First-principles data

Crystal, Symmetry, Case, Functional, Remark, Result
monoclinic Sn2PbO3 (010), "P21/m, No. 11", t_film = 7.9 Å, HSE06@PBE, -, ionization potential 4.84 eV
trigonal ordered NbS1.5Se0.5, "P3m1, No. 156", "Br_Se defect, site fraction 1/4", r2SCAN+rVV10, -, density of states within about 0.4 eV of the Fermi level 0.564 states/eV per atom
tetragonal Cd6Ca2SiGe, "P4mm, No. 99", -, PET-MAD-S 1.6 (machine-learned potential), -, energy of formation -0.17 eV per atom
Li2CdSiO4, Pmn21, -, r2SCAN+D3(BJ), doubtful: it includes the strain energy of another functional's geometry, energy of formation -2.45 eV per atom
YNiC2, Amm2, "Pd substituting for Ni, 1 in 8", r²SCAN, -, lattice constant a 3.602 Å; lattice constant b 4.521 Å; lattice constant c 6.058 Å; mean distance from the doped site to its 4 nearest neighbours 2.076 Å; change in volume per atom 1.746 %
monoclinic Ti2FeS4 (001), "C2/m, No. 12", t_film = 10.1 Å, GGA-PBE, doubtful: it includes the strain energy of another functional's geometry, surface energy 1.53 J/m²
rhombohedral Ti2NO (11-20), "R-3m, No. 166", t_film = 7.5 Å, GGA-PBEsol, -, density of states within about 0.2 eV of the Fermi level 0.700 states/eV per atom
monoclinic AlIn5Sb6, "Cm, No. 8", "Cd_In defect (site 1 of 5), Cd doping level: 6.67%", GGA-PBE, -, computed gap between filled and empty levels 0.000 eV